Calculated properties

Q: What does GGA-PBEsol give for Ti8Si7Ge (C2/m)?
A: The mean density of states in a window of roughly ±0.4 eV centred on E$_{F}$ is 0.598 states/eV per atom.

Q: What does GGA-PBE give for In3Ga3Al2N8 (Cm)?
A: The mean atomic volume is 13.0 Å3/atom.

Task: estimate the GGA-PBEsol result for neutral antisite Pd on the Zn sublattice in PdZnAl$_{4}$ intermetallic (R$\bar{3}$m) (24-atom cell, from the pure elements).
Answer: formation enthalpy -1.98 eV

Q: What does optB88-vdW give for a Se atom occupying an I lattice site (site 1 of 5) in Pb$_{3}$BrI$_{5}$ (P3m1) (1 in 20) (remark: doubtful: it includes the strain energy of another functional's geometry)?
A: The substitution energy E$_{sub}$ is 1.97 eV.

Q: What does GGA-PBEsol give for the rock salt europous oxide (001) surface (5.1 Å film)?
A: The theoretical bandgap energy is 0.00 eV.
In the lab, bulk EuO (rocksalt, Fm-3m) shows a band gap of 1.12 eV (298 K).

Q: What does GGA-PBE give for a (110)-oriented slab of nickel mercury silicide Ni$_{2}$HgSi (about 8 Å thick (on the ordered crystal's own axes))?
A: The unit cell dimension a is 4.035 Å, the b-axis length is 6.672 Å, the mean nearest-neighbour distance is 2.435 Å and the thickness excluding van der Waals radii is 6.750 Å.

Task: estimate the GGA-PBEsol result for a two-dimensional (2D) nanosheet of indium aluminum gallium selenide In$_{3}$Al$_{2}$GaSe$_{6}$ (remark: doubtful: the cell and its end members may not have kept one structure).
Answer: mixing enthalpy ΔH$_{mix}$ with respect to InGaSe$_{2}$ and InAlSe$_{2}$ in the same 2D structure -2.242 meV per atom

Task: estimate the PET-OMat-S (machine-learned potential) result for the tantalum niobium titanium silicide TaNbTi$_{6}$Si$_{8}$ (Fmmm).
Answer: arithmetic mean of the Voigt and Reuss shear moduli 52.54 GPa, isotropic Young's modulus in the Voigt–Reuss–Hill (VRH) scheme 140.0 GPa, highest Γ-point phonon frequency of the simulation cell 380.9 1/cm and mixing energy relative to NbTi$_{3}$Si$_{4}$ and TaTi$_{3}$Si$_{4}$ in the Pmmm structure 0.302 meV per atom

Task: estimate the r²SCAN result for a two-dimensional (2D) nanosheet of aluminum indium gallium selenide Al$_{4}$InGaSe$_{6}$.
Answer: heat of formation -0.79 eV/atom

Task: estimate the r²SCAN result for a Pb atom occupying a Hf lattice site in hafnium zirconium nitride HfZr$_{2}$N$_{3}$ (I4/mmm) (1 in 5).
Answer: mean density of states in a window of roughly ±0.4 eV centred on E$_{F}$ 0.303 states/eV per atom

Q: What does PBE+D2 give for a two-dimensional (2D) nanosheet of scandium sesquitelluride (R$\bar{3}$m) (1 layer)?
A: The theoretical bandgap energy is 0.39 eV.

Task: estimate the GGA-PBEsol result for Li substituting for Mg in Mg3Ni3As4 (R3m) (1 in 9).
Answer: unit cell dimension a 7.969 Å, lattice parameter c 9.768 Å, average nearest-neighbor distance at the 8-coordinate dopant site 2.730 Å and volumetric strain based on volume per atom -0.766 %

Task: estimate the r²SCAN result for the rock salt tantalum(IV) carbide (001) surface (Fm$\bar{3}$m) (4.5 Å film).
Answer: mean nearest-neighbour distance 2.142 Å, distance between the top and bottom atomic planes of the slab 2.265 Å and minimum nearest-neighbour distance 2.142 Å

Task: estimate the LDA result for a neutral Cl vacancy in antiperovskite lithium oxide chloride (40-atom cell).
Answer: cell spin magnetic moment 0.963 μ_B and largest on-site spin moment 0.013 μ_B

Q: What does PW91 give for the In$_{2}$TeS (100) surface (Pmn2$_{1}$) (8.4 Å film)?
A: The theoretical smallest direct gap is 0.950 eV.

Task: estimate the GGA-PBE result for a neutral Hf interstitial in hafnium zirconate (P$\bar{4}$m2) (24-atom cell).
Answer: largest displacement of a host atom 0.227 Å

Q: What does revPBE+D3(BJ) give for a sheet of SnGeS2Se2 (Cm) (1 layer)?
A: The theoretical smallest direct gap is 0.475 eV.

Task: estimate the vdW-DF-cx result for the (110) surface of Li4SrN2 (I41/amd) (6.7 Å film) (remark: doubtful: it includes the strain energy of another functional's geometry).
Answer: surface energy 1.54 J/m2

Q: What does r²SCAN give for neutral H at an interstitial site in niobium molybdenum telluride NbMoTe$_{4}$ (P$\bar{6}$m2) (24-atom cell, from the pure elements) (remark: doubtful: it includes the strain energy of another functional's geometry)?
A: The formation enthalpy is -0.82 eV.

Task: estimate the revPBE result for the NiAs-type chromium(II) telluride (10$\bar{1}$0) surface (10.5 Å film) (remark: doubtful: it includes the strain energy of another functional's geometry).
Answer: surface energy 0.26 J/m2

Q: What does SevenNet-0 (machine-learned potential) give for a neutral Bi-on-Pd antisite in Bi2Pd (I4/mmm) (under -1.2% of biaxial strain in the (001) plane, 27-atom cell, Bi-rich) (remark: doubtful: it includes the strain energy of another functional's geometry)?
A: The formation enthalpy is 1.69 eV.

Task: estimate the vdW-DF-cx result for γ-TaNO.
Answer: heat of formation -2.23 eV/atom

Task: estimate the HSE result for a S atom occupying a F lattice site in LiF$_{2}$H (R$\bar{3}$m) (1 in 16).
Answer: cell spin magnetic moment 1 μ_B

Q: What does HSE give for a two-dimensional (2D) nanosheet of H$_{2}$FeO$_{2}$ (P$\bar{3}$m1) (3 layers)?
A: The theoretical bandgap energy is 1.56 eV.

Q: What does PBE+D3(BJ) give for Hf2ZrS5Se (Cm)?
A: The unit cell dimension a is 13.22 Å, the b-axis length is 3.631 Å, the lattice parameter c is 8.555 Å, the crystallographic density D$_{x}$ is 5.740 g/cm3, the mean nearest-neighbour distance is 2.547 Å and the conventional unit-cell parameter β is 104.4 deg.

Q: What does PBE+D3(BJ) give for a neutral S vacancy in Mo2SSeTe2 (P3m1) (24-atom cell) (remark: doubtful)?
A: The cell spin magnetic moment is 0.240 μ_B and the largest on-site spin moment is 0.073 μ_B.

Task: estimate the r²SCAN result for Sn2SeS (P4/mmm).
Answer: mean atomic volume 25.7 Å3/atom

Q: What does revPBE give for Si$_{2}$GeC (P$\bar{4}$m2)?
A: The mean density of states in a window of roughly ±0.4 eV centred on E$_{F}$ is 0.191 states/eV per atom.

Q: What does r²SCAN+SOC give for the calcium osmium hydride Ca$_{2}$OsH$_{6}$ (Fm$\bar{3}$m)?
A: The conduction-band effective mass is 0.74 m_0.

Task: estimate the r²SCAN result for the rock salt yttrium monoselenide (001) surface (Fm$\bar{3}$m) (8.5 Å film) (remark: doubtful: it includes the strain energy of another functional's geometry).
Answer: surface energy 0.48 J/m2

Task: estimate the r²SCAN result for a (10$\bar{1}$1) slab of tin germanide SnGe$_{2}$ (P$\bar{3}$m1) (7.0 Å film, hydrogen-capped).
Answer: mean density of states in a window of roughly ±0.2 eV centred on E$_{F}$ 0.037 states/eV per atom

Q: What does WC give for a (11$\bar{2}$0)-oriented slab of zirconium (about 8 Å thick, with Hf for the outermost Zr)?
A: The mean density of states in a window of roughly ±0.2 eV centred on E$_{F}$ is 1.203 states/eV per atom.